Calculated properties

* otherwise H-terminated Si(001)-(2×1) with rebonded SB steps, reaction SiH2I2(g) → SiH2I* + I* (dissociative adsorption) at two neighbouring rebonded atoms at a step's foot (bare Si and bare Si), 4.73 nm² supercell: rev-vdW-DF2//r²SCAN+rVV10 (remark: not checked against measurements) adsorption energy before reaction (negative if bound) -0.82 eV, reaction energy (from the separated reactants to the product) -2.86 eV
* gas-phase dissociation SH(NEtMe)⁻ (in loosely held pieces) → SH⁻ + NEtMe: ωB97M-V//ωB97X-D3(BJ) (remark: not checked against measurements) dissociation energy at 0 K 0.41 eV
* one Ti atom on a substrate-free InSe single layer with an isolated Se vacancy in the uppermost Se plane, deposited from above, final relaxed position: r²SCAN+rVV10 (remark: this method missed its lab check) height above the sheet's mid-plane 3.01 Å
* isolated Hg⁰–Bi⁰ atom pair, lowest electronic state identified: scalar-relativistic r²SCAN energy of the next electron configuration found above the lowest (0.5 Å apart) 0.35 eV, energy of the next electron configuration found above the lowest (0.8 Å apart) 0.34 eV, energy of the next electron configuration found above the lowest (0.9 Å apart) 0.69 eV, energy of the next electron configuration found above the lowest (1.3 Å apart) 0.01 eV, energy of the next electron configuration found above the lowest (2 Å apart) 0.81 eV, energy of the next electron configuration found above the lowest (2.2 Å apart) 0.33 eV
* non-crystalline InGaZnO4, O atom (bonded to 1 In, 1 Ga and 1 Zn; to 1 In, 1 Ga and 2 Zn without the defect; 3.82 Å from the defect) at interstitial H (charge +1; as a hydroxyl; nearest metals Zn at 2.3 Å, Zn at 2.5 Å, In at 2.5 Å, In at 2.6 Å and In at 2.8 Å): r2SCAN (remark: not checked against measurements; a learned potential made the glass; without the cell's charged background, about 0.2 eV higher per unit of positive charge; with the core hole its sign may differ) initial-state O 1s binding-energy shift (relative to its element's mean in the defect-free film) -0.14 eV, initial-state O 1s binding-energy shift (relative to the same atom without the defect) -0.07 eV
* the reaction CH3C(CH2)O* → CH3C(CH)O* + H* on Mo(110): optB88-vdW//rev-vdW-DF2 (remark: not checked against measurements) reaction energy (each species adsorbed separately) -0.38 eV
* CuF3(OH)²⁻ ion in water solution, square planar, doublet: ωB97M-V/SMD//B3LYP-D4 with no outer waters HOMO energy -9.211 eV, LUMO energy (may be a diffuse state) 0.913 eV, continuum solvation energy -925.7 kJ/mol, dipole moment (about the center of mass) 1.88 D
* gas-phase DEA reaction InOCl + e⁻ → InCl + O⁻: CCSD(T)//ωB97X-D3(BJ) (remark: not checked against measurements) thermochemical threshold energy at 0 K 0.84 eV